Calculated properties

r2SCAN+rVV10 gives the (12-1) surface of titanium diphosphate (space group P21/c, no. 14) an ionization potential of 9.08 eV.